First-principles data

Mn2GeIn (P4/mmm) / HSE06 / net magnetization: 1.60 Bohr magnetons per atom
MnFePd2Ni4 (P4/mmm), +0.5% biaxial strain in the (001) plane / PBEsol / net magnetization: 1.23 Bohr magnetons per atom
Mn2C (Pnnm), ↑↑↓↓ spin order / HSE12 / net magnetization: 0.00 Bohr magnetons per atom
WPt2Co (Cmcm) / LDA / net magnetization: 0.06 Bohr magnetons per atom
TiNiCo2 (P4/mmm), on the lattice of TiRhCo2 / LAK (remark: doubtful) / net magnetization: 0.45 Bohr magnetons per atom
CaFeIrGe2 (I-4m2), +1.5% isotropic strain within the (100) plane / LAK / net magnetization: 0.61 Bohr magnetons per atom
GdKS2 (R-3m) / MS1 / net magnetization: 1.75 Bohr magnetons per atom
ZrCo2Ga (Fm-3m), in the unit cell of ZrPd2Ga / PBEsol+SOC / net magnetization: 0.26 Bohr magnetons per atom